| Compound | Case | Theory | Remark | Mayer bond order of the additional Ti–O bond between the two reactants | net Hirshfeld charge on the first reactant moiety [e] |
|---|---|---|---|---|---|
| first-order saddle point on the gas-phase potential energy surface for TiCl₄ + Si(CH₃)(OSiH₃)₃ → Ti(CH₃)Cl₃ + SiCl(OSiH₃)₃ | singlet path; second reactant: a molecular model of a methyl; surface modeled: a low-k organosilicate | ωB97X-D3(BJ) | another of the model's groups binds in the highest saddle, which may lie too low | 0.36 | 0.00 |